Calculated properties

crystal & symmetry & case & functional & result \\
\hline
trigonal Fe2 O9 Sr3 Ti1 & No. 164 & Fe-site Ru, 1 in every 6 substituted & PBEsol+U & density of states within about 0.4 eV of the Fermi energy 0.299 states/eV per atom; spin polarization P close to the Fermi level 21.00 %; cell spin magnetic moment 21.81 μB; maximum spin magnetic moment on a single atom 4.217 μB \\
orthorhombic Ge1 Ru6 Si5 & No. 47 & Ru-site Ag (14-fold site), 1 in every 12 substituted & MS-B86bl & density of states within about 0.4 eV of the Fermi energy 0.312 states/eV per atom \\
tetragonal Ga1 Ir6 Ru1 & No. 123 & Ga-site Hg, 1 in every 4 substituted & r2SCAN+SOC & density of states within about 0.4 eV of the Fermi energy 0.726 states/eV per atom \\
orthorhombic C2 Si1 Zr4 & No. 63 & - & vdW-DF3-opt2 & density of states within about 0.4 eV of the Fermi energy 0.501 states/eV per atom \\